Computed values

1. rhodium aluminide (space group Pm-3m), glide on (110) with slip vector 1/2[1-11]: PBEsol on r2SCAN geometries (remark: not checked against measurements; the energy rises all the way to the end) γ_usf with in-plane atomic positions held fixed and relaxation along the plane normal 1274 mJ/m²
2. single Rh adatom on the Cu(110) surface: transition-state theory on RPBE with r2SCAN+rVV10's prefactor (remark: the same calculation in r2SCAN+rVV10 missed its lab check on barriers) rate constant k_hop(25 °C) per path, second easiest direction 8.8e-19 s⁻¹, rate constant k_hop(100 °C) per path, second easiest direction 1.3e-12 s⁻¹, rate constant k_hop(250 °C) per path, second easiest direction 1.3e-05 s⁻¹, rate constant k_hop(400 °C) per path, second easiest direction 0.10 s⁻¹
3. acid hydrolysis of the Si–N bond in the silicon nitride cluster model Si(NH2)3-NH2 by H3O⁺ in aqueous solution, 3 further explicit waters, etchant at 1 mol/L, an alternative to the lowest path found, associative path: DLPNO-CCSD(T)/CBS//B3LYP-D4 plus ωB97M-V/SMD solvation (remark: this method missed its lab check; ωB97M-V's Si-N barriers are far below those from measured etch rates) Gibbs free energy barrier at 25 °C (largest rise from the reactants or any preceding minimum) 43.3 kJ mol⁻¹
4. amorphous In-Ga-Zn oxide (In:Ga:Zn = 1:1:2), Zn atom (bonded to 5 O; 3.52 Å from the defect) at an O vacancy holding one H (charge +1; as H on metal; the missing O was bonded to 2 In and 2 Zn; nearest metals Zn at 1.9 Å, In at 2.1 Å, In at 2.5 Å, Zn at 3.0 Å and Ga at 3.4 Å): LAK on r2SCAN geometries (remark: such values missed their lab check; a learned potential made the glass) ⁶⁷Zn NMR quadrupolar coupling parameter C_Q 14.8 MHz
5. an isolated pair of neutral Fe and Pb atoms, lowest electronic state found, spin-unrestricted: scalar-relativistic r2SCAN ⟨S²⟩ value at R = 0.35 Å 2.01, ⟨S²⟩ value at R = 0.4 Å 2.01, ⟨S²⟩ value at R = 0.45 Å 0.00, ⟨S²⟩ value at R = 0.5 Å 0.00, ⟨S²⟩ value at R = 0.6 Å 0.00, ⟨S²⟩ value at R = 0.7 Å 0.00
6. bare TiN(100), N atom (bonded to H, C and N; donating an H bond to N) of intact adsorbed 1,2,4-triazole, coverage 0.86 per nm²: r2SCAN ΔSCF on r2SCAN+rVV10 geometries (remark: not checked against measurements) core-level N 1s binding-energy shift (relative to N bonded to H, C and N in gaseous triazole, after adding the adsorbate-free surface's work function) -3.10 eV, initial-state part of the N 1s shift (relative to N bonded to H, C and N in gaseous triazole, after adding the adsorbate-free surface's work function) 0.26 eV, final-state (screening) part of the N 1s shift (relative to N bonded to H, C and N in gaseous triazole, after adding the adsorbate-free surface's work function) -3.36 eV
7. gas-phase dissociative ionization e⁻ + SiI(NMe2)3 → Si(NMe2)3 + I⁺ + 2 e⁻: ωB97M-V//ωB97X-D3(BJ) (remark: not checked against measurements) Eth (thermochemical, 0 K) 13.93 eV
8. Si(001)-(2×1):Cl with a single Ge atom directly beneath the reaction site, reaction SiH4(g) + Cl* → H* + SiH3Cl(g) (exchange with a surface group; the two bonds swap partners) at a surface Si atom, 2.36 nm² cell: transition-state theory on r2SCAN+rVV10 (remark: not checked against measurements) log10(rate/s⁻¹) per free site from the gas at 1 Torr, 400 °C -8.4, log10(rate/s⁻¹) per free site from the gas at 1 Torr, 600 °C -5.8, log10(rate/s⁻¹) per free site from the gas at 1 Torr, 800 °C -4.1, log10(rate/s⁻¹) per free site from the gas at 1 Torr, 1000 °C -2.9
9. clean GaAs(110), reaction P (adatom) + As (top layer) → P (top layer) + As (adatom) (an adatom's exchange into the top layer), 1.35 nm² cell: rev-vdW-DF2//r2SCAN+rVV10 (remark: not checked against measurements; a lower path may exist) activation energy 0.57 eV, Ea,rev 0.79 eV
10. O3 adsorbed on amorphous Si3N4 with 4.3 NH2 and 4.3 NH per nm², coverage 0.86 per nm², reacted: split into O2 (unbound) and O (on Si), 1 O-O bond opened: RPBE-D3//r2SCAN+rVV10 (remark: not checked against measurements; one small patch, and a learned potential made the glass; the surface is metastable, as it has a lower form; other products may be lower) energy change on reactive adsorption of the gas-phase molecule (negative if exothermic) -1.77 eV
11. Li2MgTl (space group Fm-3m): PBEsol + Boltzmann transport with electron-phonon scattering (remark: the same calculation in r2SCAN missed its lab check) ρph(295 K) 10.9 μΩ·cm, carrier mean free path of the electrons at 295 K, as the ρλ product over the electron-phonon resistivity 10.3 nm
12. free pair of neutral magnesium and lead atoms, lowest electronic state found, relative to the separate atoms: scalar-relativistic MP2 (remark: not checked against measurements; lacks spin-orbit coupling, which matters here) pair potential V(r) at r = 1 Å 130.1 eV, pair potential V(r) at r = 1.1 Å 84.27 eV, pair potential V(r) at r = 1.2 Å 55.75 eV, pair potential V(r) at r = 1.3 Å 37.55 eV, pair potential V(r) at r = 1.4 Å 25.72 eV, pair potential V(r) at r = 1.5 Å 17.80 eV
13. ZnO (space group P6_3mc) doped with 8.8×10²⁰ cm⁻³ of H replacing 2.08% of the O atoms, periodic array of neutral dopants, at the undoped r2SCAN lattice, site symmetry 3m, no spin-orbit coupling: LAK on r2SCAN geometries (remark: not checked against measurements; another form is close in energy, and other methods may prefer it) rigid-band Fermi level above the CBM of the pristine host at the same electron density 1.024 eV, D(EF) for rigid bands of the pure host at matched electron density 1.7e+21 per eV per cm³
14. β-Ga2O3 (space group C2/m), C on O's site next to interstitial Li, in its lowest form at each charge: r2SCAN meta-GGA (remark: not checked against measurements) trace of the relaxation volume tensor for q = +1, EF at the VBM 10.9 Å^3, ΔV_rel (q = +1, EF = EC) 18.1 Å^3, strain derivative of the defect formation energy, dE_f/dε, for biaxial tension in the (001) plane, q = +1, EF at the VBM -362 meV/%, rate of change of formation energy with axial tensile strain, stress applied along [100] only, charge +1, electron chemical potential at the valence band maximum -174 meV/%
15. InGaZnO4 (amorphous, quench rate = 270 K/ps), O atom (bonded to 2 In and 1 Ga; 3.41 Å from the defect) at interstitial H (charge -1; as a hydroxyl; nearest metals Ga at 2.4 Å, In at 2.5 Å, Zn at 2.5 Å, In at 2.8 Å and In at 2.8 Å): r2SCAN meta-GGA (remark: such values missed their lab check; a learned potential made the glass; metals trap two of the electrons, and in HSE06 such forms are almost never as stable as charge +1; includes a lasting rearrangement of the glass) nuclear quadrupole coupling constant C_Q of ¹⁷O 4.53 MHz, asymmetry parameter η of the electric field gradient tensor 0.81
16. diamond cubic Si (space group Fd-3m), Ge on Si's site next to interstitial F, charge -1: r2SCAN meta-GGA (remark: such values missed their lab check; one k-point can split like atoms by about 0.3 eV; the frozen core may make Si's shifts 10 to 20% too large) initial-state Si 2p BE shift vs. pristine bulk (one atom, 0.3 Å from defect center) -0.05 eV, Si 2p binding-energy shift from the defect-free crystal in the initial-state approximation (average of 3 atoms 2.4 Å from the defect center) -0.54 eV, Si 2p binding-energy shift from the defect-free crystal in the initial-state approximation (average of 3 atoms 3.8 Å from the defect center) -0.25 eV, Si 2p binding-energy shift from the defect-free crystal in the initial-state approximation (average of 3 atoms 3.9 Å from the defect center) -0.33 eV, initial-state Si 2p core-level binding energy shift relative to the pristine crystal, averaged over 3 atoms at 4.5 Å from the defect center (lower value of 2 inequivalent site types at that distance) -0.33 eV, initial-state Si 2p core-level binding energy shift relative to the pristine crystal for an atom 4.5 Å from the defect center (higher value of 2 inequivalent site types at that distance) -0.25 eV
17. polar orthorhombic (Pca21) ZrO2 with Si on 6.25% of the cation sites, stress-free, one quasi-random Zr30Si2O64 cell, lowest unconstrained path found for polarization reversal in 32 formula units: DFT-LDA (remark: not checked against measurements; the path passes a structure below both polar states) polarization reversal barrier 1.0 meV per formula unit
18. bare amorphous HfO2, MoO2Cl2 adsorbed on a full inhibitor layer of (dimethylamino)trimethylsilane (bound by SiMe3(NMe2) → SiC3H9* + C2H6N*; 0.8 per nm²), 1.19 nm² cell, gas at 10 Pa: transition-state theory on rev-vdW-DF2//r2SCAN+rVV10 (remark: not checked against measurements; one patch of a glass that a learned potential made; with estimated vibrations) log10 of the equilibrium fractional coverage of the molecular (non-dissociated) precursor state at 400 °C, ignoring its reactions -4.5
19. free pair of neutral sodium and niobium atoms, lowest electronic state found, positive if the Nb end is positive: scalar-relativistic r2SCAN μ(R = 0.5 Å) -2.01 D, μ(R = 0.6 Å) 2.21 D, μ(R = 0.7 Å) 2.20 D, μ(R = 0.8 Å) 1.70 D, μ(R = 0.9 Å) 1.09 D, μ(R = 1 Å) 0.54 D
20. amorphous In-Zn oxide (In:Zn = 1:1), In atom (with a share of the trapped electrons; neighbours O at 2.13, 2.18, 2.21, 2.22 and 2.62 Å; nearest metal In at 2.93 Å; 2.56 Å from the defect) at interstitial H (charge -1; as a hydroxyl; nearest metals Zn at 2.5 Å, In at 2.6 Å, In at 2.7 Å, Zn at 2.8 Å and In at 2.8 Å): r2SCAN meta-GGA (remark: such values missed their lab check, which had only other elements; a learned potential made the glass; it may ionize in a larger cell; metals trap two of the electrons, and in HSE06 such forms are almost never as stable as charge +1; includes a lasting rearrangement of the glass; the sign means little, as η is near 1) ¹¹⁵In quadrupolar coupling constant C_Q -237 MHz, asymmetry parameter η of the electric field gradient tensor 0.85
21. the gas-phase abstraction Rh(acac)(cod) + H → Rh(cyclo[CH2CH2CHCHCH2CHCHCH])(acac) + H2, acac: acetylacetonate, cod: 1,5-cyclooctadiene: PW6B95-D3(BJ)//ωB97X-D3(BJ) (remark: the same calculation in ωB97M-V missed its lab check on activation energies) enthalpy of activation at 298 K (doublet pathway, from separated reactants) 5.1 kJ mol⁻¹
22. the second intermediate in the aqueous cleavage of the Si-N bond of Si(NHSiH3)F2-NHSiH3 (a cluster model of silicon nitride) by HF, 3 further explicit waters, etchant at 1 mol/L, associative path; at this point: adduct: ωB97M-V/SMD//B3LYP-D4 Wiberg index of the scissile Si–N bond to the leaving group 0.45, IAO net charge q(Si) of the central atom 1.94 e, IAO charge on the leaving N -0.95 e
23. amorphous multicomponent oxide with In, Ga and Zn cations in a mole ratio of 2:2:1, hydroxyl's O at interstitial H (charge +1): r2SCAN with a full core hole (remark: such values missed their lab check; a learned potential made the glass; some sites include a lasting rearrangement of the glass) O K-edge XAS centroid (528–548 eV, 1 eV broadening, calibrated to the measured ZnO peak, averaged over 16 sites) 539.43 eV, lowest O K-edge XAS centroid among 16 sites (528–548 eV window, 1 eV broadening, aligned to the experimental peak of ZnO) 538.98 eV, centre of gravity of the oxygen K-edge X-ray absorption from 528 to 548 eV, with 1 eV broadening and the energy scale set by the measured ZnO peak, largest of 16 site values 540.16 eV, 1σ spread of the O K-edge absorption centroid over 16 sites 0.33 eV, intensity-weighted mean energy of the O K-edge absorption from 528 to 548 eV, averaged over the 3 sites bonded to 1 gallium and 1 zinc atoms, with 1 eV broadening and calibration to the measured peak of ZnO 539.44 eV, intensity-weighted mean energy of the O K-edge absorption from 528 to 548 eV, averaged over the 3 sites bonded to 1 indium and 1 gallium atoms, with 1 eV broadening and calibration to the measured peak of ZnO 539.77 eV
24. B1/fcc heterointerface with TiN(001) ∥ Ir(111), listed from the bottom up, matched at 11:16 surface cells, strained by up to 1.8%, each crystal's close-packed rows turned from the last one's by 4°: r2SCAN meta-GGA (remark: an idealized interface; a lower structure may exist) bottom TiN net charge per area (Bader partitioning) 3.9 e/nm², electrons lost per unit area by the upper Ir (Bader analysis, negative if gained) -3.9 e/nm²